DFT results

crystal	space group	case	method	remark	result
TiS2	P63mc	-	DFT (LDA)	-	D(E) averaged from about 0.2 eV below to about 0.2 eV above EF 0.206 states/eV per atom
AgZn4	I4/m	-	DFT (LDA)	-	D(E) averaged from about 0.2 eV below to about 0.2 eV above EF 0.291 states/eV per atom
(10-11)-oriented rhombohedral Co6 Nb5 Ta2 surface	R-3m	12.6 Å thick film	DFT (r2SCAN)	-	D(E) averaged from about 0.2 eV below to about 0.2 eV above EF 1.192 states/eV per atom
Y2Al3Si2	C2/m	(100) surface, 19.8 Å film	r²SCAN+D3(BJ)	-	D(E) averaged from about 0.2 eV below to about 0.2 eV above EF 0.399 states/eV per atom
(100)-oriented tetragonal Ca2 Pd3 surface	P4/mbm	3.5 Å thick film	DFT (r2SCAN)	-	D(E) averaged from about 0.2 eV below to about 0.2 eV above EF 0.455 states/eV per atom
YNi2Al2	I4/mmm	(100) surface, 7.9 Å film	HSE12s+SOC	doubtful	D(E) averaged from about 0.2 eV below to about 0.2 eV above EF 0.505 states/eV per atom
(101)-oriented tetragonal Cu1 Ru4 Ti5 surface	P4/m	11.1 Å thick film	DFT (r2SCAN)	-	D(E) averaged from about 0.2 eV below to about 0.2 eV above EF 0.754 states/eV per atom
(110)-oriented tetragonal Ag1 Pt1 surface	P4/nmm	7.9 Å thick film	r²SCAN+SOC	doubtful	D(E) averaged from about 0.2 eV below to about 0.2 eV above EF 0.617 states/eV per atom
Ti6Ni2N	C2/m	(100) surface, 10.1 Å film	DFT (LDA)	-	D(E) averaged from about 0.2 eV below to about 0.2 eV above EF 1.228 states/eV per atom
Nb2WMo4	Fmm2	-	hybrid DFT (HSE06)	-	D(E) averaged from about 0.2 eV below to about 0.2 eV above EF 0.423 states/eV per atom
(100)-oriented tetragonal B2 Ru1 Ti2 surface	P4/mbm	11.6 Å thick film	hybrid DFT (HSE06)	-	D(E) averaged from about 0.2 eV below to about 0.2 eV above EF 0.397 states/eV per atom
(101)-oriented tetragonal Cu2 Nb1 Zr3 surface	P4/mmm	9.3 Å thick film	DFT-PBEsol	-	D(E) averaged from about 0.2 eV below to about 0.2 eV above EF 1.313 states/eV per atom
(100)-oriented tetragonal As2 Cu1 U1 surface	P4/nmm	3.9 Å thick film	DFT (LDA)	-	D(E) averaged from about 0.2 eV below to about 0.2 eV above EF 1.996 states/eV per atom; spin polarization around the Fermi energy 94.17 %; maximum spin magnetic moment on a single atom 1.110 Bohr magnetons
(010)-oriented orthorhombic Hf1 Nb2 P1 surface	Cmcm	4.9 Å thick film	DFT (r2SCAN)	doubtful	D(E) averaged from about 0.2 eV below to about 0.2 eV above EF 1.075 states/eV per atom
Ce1 Cu2 Si2	-	(100) slab, around 8 angstroms thick, outermost cerium swapped out for neodymium	DFT-PBEsol	-	D(E) averaged from about 0.2 eV below to about 0.2 eV above EF 1.512 states/eV per atom; spin polarization around the Fermi energy 48.70 %; maximum spin magnetic moment on a single atom 3.400 Bohr magnetons
(11-20)-oriented rhombohedral Cu1 Sr1 surface	R-3m	8.5 Å thick film	optB88-vdW	doubtful	D(E) averaged from about 0.2 eV below to about 0.2 eV above EF 0.480 states/eV per atom
scandium monogermanide	-	(001) slab, around 10 angstroms thick, outermost scandium swapped out for lutetium	hybrid DFT (HSE06)	-	D(E) averaged from about 0.2 eV below to about 0.2 eV above EF 0.553 states/eV per atom
orthorhombic ordered Sr0.5Ca0.5Ga	Amm2	-	DFT (r2SCAN)	-	D(E) averaged from about 0.2 eV below to about 0.2 eV above EF 0.460 states/eV per atom; Fermi-surface average of vF 5.327 10⁵ m/s
(100)-oriented tetragonal La2 Sb2 Y1 surface	P4/mbm	12.5 Å thick film	DFT (r2SCAN)	-	D(E) averaged from about 0.2 eV below to about 0.2 eV above EF 1.141 states/eV per atom
(110)-oriented cubic Co2 Mn1 Ta1 surface	Fm-3m	6.2 Å thick film	hybrid DFT (HSE06)	-	D(E) averaged from about 0.2 eV below to about 0.2 eV above EF 0.408 states/eV per atom; spin polarization around the Fermi energy 46.12 %; maximum spin magnetic moment on a single atom 4.183 Bohr magnetons
hexagonal Au2 Bi1 Sn1	P-6m2	-	HISS	-	D(E) averaged from about 0.2 eV below to about 0.2 eV above EF 0.377 states/eV per atom
RuIr3	R-3m	(11-20) surface, 4.0 Å film	TM	-	D(E) averaged from about 0.2 eV below to about 0.2 eV above EF 1.186 states/eV per atom
trigonal Mo3 Nb4 V2	P-3m1	-	OFR2	-	D(E) averaged from about 0.2 eV below to about 0.2 eV above EF 1.065 states/eV per atom
Ni2AgAl3	P3m1	-	DFT (r2SCAN)	-	D(E) averaged from about 0.2 eV below to about 0.2 eV above EF 0.403 states/eV per atom
FeNiCu2	P4mm	(110) surface, 7.1 Å film	rMS-RPBEl	-	D(E) averaged from about 0.2 eV below to about 0.2 eV above EF 0.669 states/eV per atom; spin polarization around the Fermi energy -54.37 %; maximum spin magnetic moment on a single atom 3.089 Bohr magnetons
trigonal Eu2 O2 S1	P-3m1	-	DFT-PBEsol	-	D(E) averaged from about 0.2 eV below to about 0.2 eV above EF 1.862 states/eV per atom; spin polarization around the Fermi energy 100 %; maximum spin magnetic moment on a single atom 6.099 Bohr magnetons
tetragonal Ag2 Cu1 In1 Se4	I-42m	-	optB88-vdW	-	D(E) averaged from about 0.2 eV below to about 0.2 eV above EF 0.560 states/eV per atom
tetragonal In8 Sn1	I4/mmm	-	DFT (LDA)	-	D(E) averaged from about 0.2 eV below to about 0.2 eV above EF 0.453 states/eV per atom
(001)-oriented orthorhombic Ag5 Au6 Ge1 surface	Immm	18.3 Å thick film	r²SCAN+SOC	-	D(E) averaged from about 0.2 eV below to about 0.2 eV above EF 0.295 states/eV per atom
rhombohedral Pt3 Te2	R32	-	DFT (LDA)	-	D(E) averaged from about 0.2 eV below to about 0.2 eV above EF 0.324 states/eV per atom
(110)-oriented tetragonal Pd1 Rh5 surface	P4/mmm	7.6 Å thick film	optPBE-vdW	-	D(E) averaged from about 0.2 eV below to about 0.2 eV above EF 1.886 states/eV per atom
(11-20)-oriented trigonal Pd1 Rh1 surface	P3m1	6.8 Å thick film	DFT-PBEsol	doubtful	D(E) averaged from about 0.2 eV below to about 0.2 eV above EF 1.819 states/eV per atom